First-principles data

Compound; Case; Theory; Remark; Result
the gas-phase ion-pair formation e⁻ + Rh(NH2)(chd) → Rh(chd)⁺ + NH2⁻ + e⁻; chd: 1,3-cyclohexadiene; CCSD(T)//ωB97X-D3(BJ); "not checked against measurements; some of this molecule's thresholds have a large triples correction"; thermochemical threshold Eth(0 K) 8.75 eV
V_O near the a-La2O3/a-HfO2 interface; 2.3 Å from interface 1 in a-HfO2, coordinated by 3 Hf; TASK; "one site in one model; shallow levels aren't counted; a lower structure may be missing"; "stable charge state at the VBM of amorphous La2O3 2 e; stable charge state at the CBM of amorphous La2O3 0.00 e"
amorphous InZnO_x (In/Zn = 1/1); "In atom (bonded to 5 O; 3.07 Å from the defect) at interstitial H (charge +1; as a hydroxyl; nearest metals Zn at 2.5 Å, Zn at 2.6 Å, Zn at 2.6 Å, In at 2.6 Å and In at 2.8 Å)"; HSE06 on r2SCAN geometries; "such values missed their lab check, which had only other elements; a learned potential made the glass"; ¹¹⁵In NMR quadrupolar coupling parameter C_Q 230 MHz
gaseous MgCl(NEtMe); name: chloro(ethylmethylamido)magnesium; ωB97X-D3(BJ); -; "Hirshfeld charge q(Mg) 0.63 e; Hirshfeld charge q(Cl) -0.38 e; Hirshfeld charge of the ethylmethylamido group -0.25 e"